Formula, Case, Functional, Remark, Work function change upon coating [eV]
bare Ru(0001), "ordered monolayer of the phosphonic acid C12H11O3P (R-PO(OH)2 → RPO3H* + ½ H2, R = biphenyl-4-yl), 3.97 molecules per nm², 2 per cell", rev-vdW-DF2, this kind of calculation missed its lab check; such changes were mostly too negative, -2.44